Simulation summary

compound & symmetry & case & method & remark & result \\
\hline
4H-carborundum & No. 186 & C monovacancy, quasi-cubic C site, spin moment 0 μB in charge state 0 and 1 μB in charge state -1 & HISS & one charge is never the lowest (negative U); such values missed their lab check & ΔE_rel at q = 0, initial geometry q = -1 0.75 eV; electron–phonon coupling strength (Huang–Rhys factor) in charge state 0, from the geometry of charge state -1 19; ħΩ (charge 0, 0/-1 configuration coordinate) 35 meV; ΔE_rel at q = -1, initial geometry q = 0 0.61 eV; electron–phonon coupling strength (Huang–Rhys factor) in charge state -1, from the geometry of charge state 0 18; ħΩ (charge -1, 0/-1 configuration coordinate) 30 meV \\
hafnium zirconate & No. 7 & Zr monovacancy, spin state with total moment 0 μB for defect charge 0 and 1 μB for defect charge -1 & hybrid DFT (HSE06) & the same atoms are lower as another defect; a lower electronic state was found; such values missed their lab check & ΔE_rel at q = 0, initial geometry q = -1 2.39 eV \\
monoclinic hafnium(IV) oxide & - & H–La complex (H(i)–La(Hf)), total magnetic moment 1 μB for q = -1 and 0 μB for q = -2, metastable configuration at q = -1 & HISS & one charge is never the lowest (negative U); such values missed their lab check & ΔE_rel at q = -1, initial geometry q = -2 1.81 eV; electron–phonon coupling strength (Huang–Rhys factor) in charge state -1, from the geometry of charge state -2 64; ħΩ (charge -1, -1/-2 configuration coordinate) 25 meV; ΔE_rel at q = -2, initial geometry q = -1 2.19 eV; electron–phonon coupling strength (Huang–Rhys factor) in charge state -2, from the geometry of charge state -1 66; ħΩ (charge -2, -1/-2 configuration coordinate) 31 meV \\
zinc-blende SiGe & No. 216 & vacancy–Ga complex (V(Si)–Ga(Si)), ordered compound, not a random alloy, M_tot(q = -2) = 1 μB, M_tot(q = -3) = 0 μB & DD-r2SCAN & the same atoms are lower as another defect; the pair isn't bound at some charges; such values missed their lab check & ΔE_rel at q = -2, initial geometry q = -3 0.13 eV; electron–phonon coupling strength (Huang–Rhys factor) in charge state -2, from the geometry of charge state -3 9.2; ħΩ (charge -2, -2/-3 configuration coordinate) 14 meV; ΔE_rel at q = -3, initial geometry q = -2 0.14 eV; electron–phonon coupling strength (Huang–Rhys factor) in charge state -3, from the geometry of charge state -2 9.4; ħΩ (charge -3, -2/-3 configuration coordinate) 15 meV \\
hexagonal La2O3 & P-3m1 & Mn on La's site, net spin 4 μB at charge 0 and 5 μB at charge -1 & hybrid DFT (HSE06) & a lower electronic state was found; such values missed their lab check & ΔE_rel at q = 0, initial geometry q = -1 1.90 eV; ΔE_rel at q = -1, initial geometry q = 0 2.49 eV \\
α-quartz SiO2 & P3221 & interstitial K, net spin 0 μB at charge +1 and 1 μB at charge 0 & hybrid DFT (HSE06) & one charge is never the lowest (negative U); such values missed their lab check & ΔE_rel at q = +1, initial geometry q = 0 3.39 eV \\
indium gallium zinc oxide & No. 10 & vacancy–Sn complex (V(O)–Sn(Ga)), cation-ordered structure, O site coordinated by 2 Ga + 2 Zn, average distance 1.99 Å, total magnetic moment 0 μB for q = +3 and 1 μB for q = +2, metastable configuration for q = +3 & hybrid DFT (HSE06) & one charge is never the lowest (negative U); the pair isn't bound at some charges; such values missed their lab check & ΔE_rel at q = +3, initial geometry q = +2 1.24 eV; electron–phonon coupling strength (Huang–Rhys factor) in charge state +3, from the geometry of charge state +2 63; ħΩ (charge +3, +3/+2 configuration coordinate) 16 meV; ΔE_rel at q = +2, initial geometry q = +3 1.44 eV; electron–phonon coupling strength (Huang–Rhys factor) in charge state +2, from the geometry of charge state +3 60; ħΩ (charge +2, +3/+2 configuration coordinate) 21 meV \\
diamond (carbon) & - & F at a substitutional site, spin state with total moment 0 μB for defect charge +1 and 1 μB for defect charge 0 & DFT (r2SCAN) & such values missed their lab check & ΔE_rel at q = +1, initial geometry q = 0 0.12 eV; electron–phonon coupling strength (Huang–Rhys factor) in charge state +1, from the geometry of charge state 0 1.9; ħΩ (charge +1, +1/0 configuration coordinate) 61 meV; ΔE_rel at q = 0, initial geometry q = +1 0.14 eV; electron–phonon coupling strength (Huang–Rhys factor) in charge state 0, from the geometry of charge state +1 1.9; ħΩ (charge 0, +1/0 configuration coordinate) 73 meV \\